Sc2GaP (Cmcm) | MACE-MPA-0 (machine-learned potential) | bulk modulus: 84 GPa
MnPSe (No. 31) | MACE-MPA-0 (machine-learned potential) (remark: doubtful: it relaxed to a cell whose proportions differ from the given one's by over 8%) | shear modulus (Hill average): 65.68 GPa | Young's modulus (Hill average): 150.9 GPa | Poisson's ratio (Hill average): 0.148 | longitudinal speed of sound in a polycrystal: 5.248 km/s | transverse speed of sound in a polycrystal: 3.372 km/s | elastic Debye temperature: 439.4 K
Zr8AlIn (No. 83) | MACE-MPA-0 (machine-learned potential) | energy of formation: -0.18 eV per atom
Hf2NbInC (No. 123) | DFT-LDA | volume: 16.9 Å³ per atom
MgTa2O6 (magnesium tantalate) (No. 12) | HSE06 hybrid DFT | density: 7.184 g/cm³ | mean distance to the nearest neighbour: 1.878 Å | lattice constant a: 9.842 Å | lattice constant b: 3.763 Å | lattice constant c: 6.669 Å | β of the conventional cell: 115.5 °
Sr4GeS5 (No. 79), at 2 GPa | HSE12 | theoretical smallest direct gap: 3.729 eV
InGa4P3As2 (No. 119) | HSE06 hybrid DFT | energy of formation: -0.44 eV per atom
LiLaRhSb (No. 216) | DD-r2SCANH | theoretical smallest direct gap: 1.188 eV
BaVPO6 (No. 149), using the BaVAsO6 cell parameters | r2SCAN+D3(BJ) | lowest optical phonon at the zone centre (negative if imaginary): -138.9 cm⁻¹ | mean electronic relative permittivity: 4.345 | long-wavelength refractive index (mean over directions): 2.084
Rb2PoCl6 (No. 225) | PET-MAD-S 1.6 (machine-learned potential) | shear modulus (Hill average): 7.63 GPa | Young's modulus (Hill average): 19.65 GPa | elastic constant C11: 22.98 GPa | elastic constant C12: 11.66 GPa | elastic constant C44: 9.32 GPa | Poisson's ratio (Hill average): 0.288
Sn2Sb3As3 (No. 42) | PET-MAD-S 1.6 (machine-learned potential) | energy of formation: 0.00 eV per atom
CuZn2WAs4 (No. 121) | r2SCAN+SOC | volume: 22.2 Å³ per atom